{"formula": "Pt(100) [Fm-3m] grown on ZnO(10-10) [P63mc]", "xc": "r²SCAN+rVV10", "shortest distance across [Å]": 2.08, "interface dipole [eV]": 0.662}
{"formula": "Nb(111) [Im-3m] grown on BaMg2Sb2(0001) [P-3m1]", "xc": "r²SCAN+rVV10", "shortest distance across [Å]": 2.87, "interface dipole [eV]": 0.668}
{"formula": "Pnma Ni2Si(101) on P63/mmc BN(0001)", "xc": "r²SCAN+rVV10", "shortest distance across [Å]": 2.31, "interface dipole [eV]": 1.34}
{"formula": "TaN(10-10) [P-6m2] grown on ZnFe2O4(100) [Fd-3m]", "xc": "r²SCAN+rVV10", "shortest distance across [Å]": 1.96, "interface dipole [eV]": -1.48}